Simulation summary

the gas-phase protolysis TaH2Cl3 + H2 → TaH3Cl2 + HCl by transition-state theory with Eckart tunneling on r²SCAN-D4//ωB97X-D3(BJ) (remark: the same calculation in ωB97M-V missed its lab check on rates) -> log10 of the rate constant in cm³ molecule⁻¹ s⁻¹ (100 °C, high-pressure limit) -31.1, log10 of the rate constant in cm³ molecule⁻¹ s⁻¹ (200 °C, high-pressure limit) -26.9, log10 of the rate constant in cm³ molecule⁻¹ s⁻¹ (300 °C, high-pressure limit) -24.1, log10 of the rate constant in cm³ molecule⁻¹ s⁻¹ (400 °C, high-pressure limit) -22.2
formation of Ir(CH2CHCH2)(C2H5)I(CO)2 from Ir(CH2CHCH2)(CO)2 and CH3CH2I by gas-phase oxidative addition by transition-state theory with Eckart tunneling on PBE0-D3(BJ)//ωB97X-D3(BJ) (remark: the same calculation in ωB97M-V missed its lab check on rates; may be far slower at low pressure; backside and radical paths weren't searched) -> log10 of the rate constant in cm³ molecule⁻¹ s⁻¹ (100 °C, high-pressure limit) -33.8, log10 of the rate constant in cm³ molecule⁻¹ s⁻¹ (200 °C, high-pressure limit) -29.9, log10 of the rate constant in cm³ molecule⁻¹ s⁻¹ (300 °C, high-pressure limit) -27.3, log10 of the rate constant in cm³ molecule⁻¹ s⁻¹ (400 °C, high-pressure limit) -25.5